{"formula": "Te on S's site beside a vacancy of S across the layer in free-standing monolayer 2H-WS2", "xc": "r²SCAN+rVV10", "remark": "not checked against measurements", "binding energy Eb (neutral defects, positive if bound) [eV]": -0.11}